Simulation summary

formula  case  theory  remark  result
a-SiC:H with 42 at.% H (modeled as Si$_{40}$C$_{44}$H$_{60}$)  reaction Si-H + H2S → Si-SH + H2 of one molecule with one Si-H bond, cleavage of one 1.49 Å bond chosen for a low-lying transition state, between an attacked Si bonded to 1 H and 3 C and a leaving H bonded to 1 Si  r2SCAN+rVV10  the glass is a bond-switching model  zero-point correction ΔE$_{ZPE}$ for the intact molecule adjacent to the bond before reaction (vs. isolated molecule and pristine glass) 0.07 eV; zero-point correction to E$_{TS}$, with the free gas and the empty glass as reference -0.01 eV; zero-point energy correction to the energy of reaction (from the gas-phase molecule and the empty glass, with the by-product released as free gas) -0.09 eV
vitreous Nb$_{2}$O$_{5}$  reaction Nb-O + H2 → Nb-H + H-O of one molecule with one Nb-O bond, a single typical 1.86 Å bond between the attacked Nb (bound to 6 O) and the leaving O (bound to 2 Nb, bond angle 145°)  r2SCAN+rVV10  a learned potential made the glass  zero-point correction ΔE$_{ZPE}$ for the intact molecule adjacent to the bond before reaction (vs. isolated molecule and pristine glass) 0.12 eV
vitreous CaMgSi$_{2}$O$_{6}$  reaction Ca-O + NH3 → Ca-NH2 + H-O of one molecule with one Ca-O bond, one 2.44 Å bond taken as typical, Ca (attacked, 5 O neighbours) and O (leaving, 1 Si, 1 Mg and 2 Ca neighbours at 90°, 95° and 123° to the bond)  r2SCAN+rVV10  a learned potential made the glass  zero-point correction ΔE$_{ZPE}$ for the intact molecule adjacent to the bond before reaction (vs. isolated molecule and pristine glass) 0.14 eV
amorphous Al2SiO5  reaction Si-O + H2 → Si-H + H-O of one molecule with one Si-O bond, at one 1.61 Å bond picked as typical, with the attacked Si bonded to 4 O, and the leaving O to 2 Si at an angle of 144° to the bond  r2SCAN+rVV10  a learned potential made the glass  zero-point correction ΔE$_{ZPE}$ for the intact molecule adjacent to the bond before reaction (vs. isolated molecule and pristine glass) 0.09 eV; reaction-energy zero-point correction ΔZPE (free gas and pristine glass as reference) 0.27 eV
vitreous Hf$_{2}$Si$_{2}$O$_{5}$N$_{2}$  reaction Hf-O + H2 → Hf-H + H-O of one molecule with one Hf-O bond, one representative bond, d(Hf–O) = 2.33 Å, attacked Hf bound to 5 O + 2 N, leaving O to 1 Si + 2 Hf, angles to the bond at O = 87°, 108°  r2SCAN+rVV10  a learned potential made the glass  zero-point correction ΔE$_{ZPE}$ for the intact molecule adjacent to the bond before reaction (vs. isolated molecule and pristine glass) 0.20 eV